{"compound": "H4CdZnO4", "space_group": "P2/m", "method": "r²SCAN+D3(BJ)", "mean electron effective mass [electron masses]": 0.34}
{"compound": "FeCoPt", "space_group": "Imm2", "system": "(100) surface, 3.9 Å film", "method": "PBEsol", "net magnetic moment [μB per atom]": 1.77}
{"compound": "ordered W0.5Mo0.5S1.5Se0.5", "space_group": "Cm", "method": "PBE+D3(BJ)", "hole mass (harmonic mean over directions) [m_e]": 0.721}
{"compound": "AgAuNi4Sn4", "space_group": "Pm", "method": "LDA", "density of states within about 0.4 eV of the Fermi level [states/eV per atom]": 0.362}